Simulation summary

amorphous Si3N4 with 4.3 NH2 and 4.3 NH per nm², carrying the product of Mo(C6H6)2 → Mo(C6H6)* + C6H6, reaction Mo(C6H6)* + H2 → MoH(C6H6)* + H* (with that H on an atom that held the fragment, with further changes of bonds), 1.16 nm² slab cell, gas phase at 10 Pa / transition-state theory on HSE06-D3(BJ)//r²SCAN+rVV10 (remark: not checked against measurements; a lower path may exist; includes a rearrangement of the surface; its edge-sharing tetrahedra may be unusually reactive; one patch of a glass that a learned potential made; other bonds change too; the adsorbed molecule has a nearly broken bond; the precursor's own reaction is doubtful; the product can fall back, so it assumes a further step that takes 1 s; the slab has a lower form) / log10 of the net rate per site in s⁻¹ at 150 °C, for this reaction in the absence of competing ones -14.0 / log10 of the net rate per site in s⁻¹ at 250 °C, for this reaction in the absence of competing ones -12.3 / log10 of the net rate per site in s⁻¹ at 350 °C, for this reaction in the absence of competing ones -12.1 / log10 of the net rate per site in s⁻¹ at 450 °C, for this reaction in the absence of competing ones -11.9
bare Cu(111), reaction [C4H10O3P]* + Ru(dmbd)(CO)3 → [C4H10O3P]Ru(dmbd)(CO)2* + CO (Ru(dmbd)(CO)3 = tricarbonyl(2,3-dimethylbutadiene)ruthenium) at a full inhibitor layer of butylphosphonic acid (bound by BuPO3H2 → PC4H10O3* + ½ H2; 5.4 per nm²), 1.48 nm² cell, gas at 10 Pa / transition-state theory on rev-vdW-DF2//r²SCAN+rVV10 (remark: not checked against measurements; from a constrained structure, not a true saddle; the final products' energy is unknown; with estimated vibrations) / log10 of the net rate per site in s⁻¹ at 150 °C, for this reaction in the absence of competing ones -69.7 / log10 of the net rate per site in s⁻¹ at 250 °C, for this reaction in the absence of competing ones -57.1 / log10 of the net rate per site in s⁻¹ at 350 °C, for this reaction in the absence of competing ones -48.5